First-principles data

formula & symmetry & system & experimental value & theory & formation energy [eV/atom] \\
\hline
AlTlSe2 & I4/mcm, #140 & - & - & r2SCAN & -0.89 \\
tin telluride & F-43m, #216 & no spin & SnTe (Fm-3m): formation enthalpy = -60.7 kJ/mol (298 K) & HSEsol & 0.10 \\
Hg3La & P63/mmc, #194 & - & - & r2SCAN & -0.51 \\
Ca8Nb7O20(PO6)(O2)3 & P1 & - & - & r2SCAN & -2.80 \\
Cr8HfTi7F48 & I4/mmm & - & - & r²SCAN+U & -3.32 \\
hafnium tetrachloride & P2/c, #13 & - & formation enthalpy = -991 kJ/mol & r2SCAN & -2.11 \\
VSe5 & P-1 & - & - & r²SCAN+rVV10 & -0.30 \\
RuLa2 & Pnma, #62 & - & - & r2SCAN & -0.32 \\
Zr3Hf2N4 & C2/m, #12 & - & - & r2SCAN & -1.74 \\
rock-salt calcium telluride & Fm-3m, #225 & - & formation enthalpy = -63 kcal/mol & HSE06+D3 & -1.92 \\
CrInCaSe4 & Imma, #74 & - & - & r2SCAN & -1.09 \\
TiTbP & P4/nmm, #129 & - & - & r2SCAN & -1.24 \\
AlI3Cl6 & P-1, #2 & - & - & r2SCAN & -0.83 \\
Ni4Fe3 & I4/mmm, #139 & - & - & r2SCAN & -0.05 \\
Au3Zr2 & P4/nmm, #129 & - & - & r²SCAN+rVV10 & -0.63 \\
ZnHg3Mg4Si8P16 & I-4, #82 & - & - & r²SCANh & -0.37 \\
Ca2Mg12Pt7 & P-6 & - & - & r2SCAN & -0.76 \\
Y6Se3S2 & R-3m, #166 & - & - & r2SCAN & -1.92 \\
SrNaAs & P-62m, #189 & - & - & r2SCAN & -1.07 \\
Rh12Na2Sb7 & P-6, #174 & - & - & r2SCAN & -0.45 \\
ZnCd2Te3 & Cc, #9 & - & - & HSE06 & -0.60 \\
HfSc2N2 & R-3m, #166 & - & - & r2SCAN & -1.68 \\
Nd5Tl2Te2 & Cmce & - & - & r²SCAN+rVV10 & -1.04 \\
Sc3PbC & Pm-3m & - & - & r²SCAN+rVV10 & -0.83 \\
Ti8PbCa3F40 & Cm, #8 & - & - & PBE0 & -3.61 \\
InPt & P6/mmm, #191 & no spin & - & r2SCAN & -0.61 \\
Ir7WN16 & P1 & - & - & r2SCAN & 0.30 \\
CoFe14Mo & Cmmm, #65 & - & - & r2SCAN & 0.02 \\
Mn4AgO8 & I4/m, #87 & - & - & HSE06 & -1.49 \\
Pb3GeO5 & P21, #4 & - & - & r2SCAN & -1.48 \\
CuCo3Sc4 & P4/mmm, #123 & - & - & r²SCAN+rVV10 & -0.29 \\
Cu2SrS2 & I41/amd, #141 & - & - & r2SCAN & -1.08 \\